LDA on r2SCAN+rVV10 geometries predicts that an isolated slab with 6 metal-atom layers built from bulk ferroelectric Pca21 ZrO2 in the (001) orientation (polarization along c, 1×2 cell, OH⁻-capped positive face and H⁺-capped negative face with 2 of each per cell, 1 Hf replacing Zr per 53 Å² cell, dopants at the film center) (remark: not checked against measurements) has a solution energy (taking up monoclinic HfO2 and giving off monoclinic ZrO2) of 0.027 eV per Hf.

LDA on r2SCAN+rVV10 geometries gives an unsupported (0001)-oriented slab of 6 cation layers from the P-3m1 hexagonal polymorph of La2O3 (indexed on a 3.9 × 3.9 × 6.1 Å cell, 2×2 cell, bare, doped with 1 Hf for La and 1 N for O per 53 Å² cell, dopants in the outermost cation layer) (remark: not checked against measurements; includes a lasting rearrangement of the host) a solution energy (taking up monoclinic HfO2 and NH3 and giving off hexagonal La2O3 and H2O) of 2.843 eV per Hf and a change on doping in the vacuum-level step (face near the dopants minus far face) of -0.42 eV.